| Compound | System | Theory | Remark | Result |
|---|---|---|---|---|
| a-InGaZnO4 (low density, 5.53 g/cc) | O atom (neighbours Ga at 1.84 Å (which has 5 O), Zn at 1.95 Å (4 O), Zn at 1.98 Å (4 O), Zn at 2.28 Å (4 O)), quenched configuration 5, free of defects, after an energy-lowering rearrangement, broadening width 1 eV, measured ZnO peak used as the energy calibration standard | LAK with a full core hole on r2SCAN geometries | not checked against measurements; a learned potential made the glass | oxygen K-edge photoabsorption cross section at peak 1 of 2 1.21 Mb; maximum cross-section σ_max of O K-edge absorption peak 2 of 2 0.98 Mb |
| amorphous In-Ga-Zn oxide (In:Ga:Zn = 3:2:1) | O atom (neighbours Ga at 1.80 Å (which has 5 O), Zn at 2.03 Å (5 O), In at 2.11 Å (6 O)), defect-free, quenched sample 2, 1 eV broadening, energy scale calibrated to ZnO's measured peak | r2SCAN with a full core hole | not checked against measurements; a learned potential made the glass | oxygen K-edge photoabsorption cross section at peak 1 of 3 1.28 Mb; maximum cross-section σ_max of O K-edge absorption peak 2 of 3 0.57 Mb; maximum cross-section of the 3rd of 3 peaks in the O K-edge absorption spectrum 0.64 Mb |
| amorphous indium gallium zinc oxide with an atomic ratio of In:Ga:Zn = 1:4:1 | O atom (of a hydroxyl; neighbours Ga at 1.97 Å (which has 5 O), Ga at 2.03 Å (5 O); H at 0.976 Å; 0.98 Å from the defect) at interstitial H (charge +1; as a hydroxyl; nearest metals Ga at 2.5 Å, Ga at 2.5 Å, Ga at 2.7 Å, Ga at 2.7 Å and Ga at 2.8 Å), 1 eV broadening, energies calibrated against the measured ZnO peak | LAK with a full core hole on r2SCAN geometries | not checked against measurements; a learned potential made the glass | oxygen K-edge photoabsorption cross section at peak 1 of 3 1.68 Mb; maximum cross-section σ_max of O K-edge absorption peak 2 of 3 0.82 Mb; maximum cross-section of the 3rd of 3 peaks in the O K-edge absorption spectrum 0.76 Mb |
| amorphous Ga-Zn oxide (Ga:Zn = 1:2) | O atom (neighbours Ga at 1.87 Å (which has 4 O), Zn at 1.94 Å (4 O), Zn at 2.02 Å (4 O), Zn at 2.06 Å (4 O)), defect-free, quenched sample 6, 1 eV broadening, energy scale calibrated to ZnO's measured peak | LAK with a full core hole on r2SCAN geometries | not checked against measurements; a learned potential made the glass | oxygen K-edge photoabsorption cross section at peak 1 of 2 1.20 Mb; maximum cross-section σ_max of O K-edge absorption peak 2 of 2 1.06 Mb |